Calculated properties

3C-SiC [F-43m], interstitial Si, 3C polytype, charge +1, spin 1/2, about Cs symmetry, nucleus: C with 4 Si at 1.80 to 1.89 Å, 4.01 Å from the atom with the most spin by HSE06 (remark: this charge is never the stable one; the state is in doubt) → principal ¹³C hyperfine value (smallest in size) 22.1 MHz, principal ¹³C hyperfine value (middle in size) 22.1 MHz, principal ¹³C hyperfine value (largest in size) 26.1 MHz, core-polarization part of the isotropic ¹³C hyperfine coupling -0.75 MHz
diamond (carbon), complex of a carbon interstitial and a hydrogen interstitial, charge 0, spin 1/2, about Cs symmetry, nucleus: C with 4 C at 1.41 to 1.58 Å, 1.41 Å from the atom with the most spin by HSE06 → principal ¹³C hyperfine value (smallest in size) -24.1 MHz, principal ¹³C hyperfine value (middle in size) -25.3 MHz, principal ¹³C hyperfine value (largest in size) -29.0 MHz, core-polarization part of the isotropic ¹³C hyperfine coupling 3.47 MHz